{"compound": "ZrSiO4", "space_group": "I41/amd", "system": "Pd on Zr's site", "method": "r2SCAN", "Bader charge of the Pd atom in charge state 0 [e]": 1.61, "Bader charge of the Pd atom in charge state -1 [e]": 1.44, "Bader charge of the Pd atom in charge state -2 [e]": 1.22, "Bader charge of the Pd atom in charge state -3 [e]": 0.73}
{"compound": "zinc-blende ZnS", "space_group": "F-43m", "system": "interstitial Pd", "method": "r2SCAN", "Bader charge of the Pd atom in charge state +2 [e]": 0.30, "Bader charge of the Pd atom in charge state +1 [e]": 0.21, "Bader charge of the Pd atom in charge state 0 [e]": -0.11}
{"compound": "TeZn", "system": "Pd(Zn)", "method": "r²SCAN+rVV10", "remark": "this charge state isn't settled", "Bader charge of the Pd atom in charge state +1 [e]": -0.01, "Bader charge of the Pd atom in charge state 0 [e]": -0.06}
{"compound": "AlInP₂", "space_group": "P4̄m2, tetragonal", "system": "Pd(In)", "method": "r2SCAN", "Bader charge of the Pd atom in charge state +1 [e]": 0.01, "Bader charge of the Pd atom in charge state 0 [e]": 0.01, "Bader charge of the Pd atom in charge state -2 [e]": -0.09}